Calculated properties

According to rev-vdW-DF2, *CHCHCHCHCCH2C → *CHCCHCHCCH2C + *H over Ir(100) has a C-H distance in the transition state (breaking bond) of 1.35 Å, a magnitude of the transition state's imaginary frequency (rigid slab) of 322 cm-1, a net Bader charge on the adsorbate in the transition state of -0.75 e and a zero-point correction to the forward barrier of -0.04 eV.

At the rev-vdW-DF2 level, the reaction Rh(MeCp)(chd)* → Rh(cyclo[C(CH2)CHCHCHCH])(chd)* + H* on Rh(100) (chd: 1,3-cyclohexadiene) shows a C-H distance in the transition state (breaking bond) of 1.41 Å, a magnitude of the transition state's imaginary frequency (rigid slab) of 658 cm-1, a net Bader charge on the adsorbate in the transition state of 0.12 e and a zero-point correction to the forward barrier of -0.13 eV.

At the rev-vdW-DF2 level, the surface reaction (CH3)2NNH2* → CH3N(CH2)NH2* + H* over Ru(0001) in the presence of 2.5 adsorbed acac groups per nm² (1.59 nm² cell, acac: acetylacetonate) shows a C-H distance in the transition state (breaking bond) of 1.46 Å, a magnitude of the transition state's imaginary frequency (rigid slab) of 979 cm-1, a net Bader charge on the adsorbate in the transition state of 0.09 e and a zero-point correction to the forward barrier of -0.15 eV.